ZnCd2Sn3O6 (Cm) / PBE / hole eff. mass (directional harmonic avg.) 0.353 mₑ / mixing enthalpy with respect to Cm CdSnO2 and Cm ZnSnO2 8.602 meV/atom
Mg3ZnSi4N8 (R-3m) / PBE / mixing enthalpy with respect to R-3m ZnSiN2 and R-3m MgSiN2 -4.260 meV/atom
WGe2 (I4/mmm), (100) surface, 5.0 Å film / PBE / average DOS within approximately ±0.2 eV of the Fermi level 0.507 states/eV per atom
ZrTiSe3S (Amm2, orthorhombic) / MACE-MPA-0 (machine-learned potential) (remark: doubtful: the cell and its end members may not have kept one structure) / mixing enthalpy with respect to Cmmm ZrTiS4 and Cmmm ZrTiSe4 -5.263 meV/atom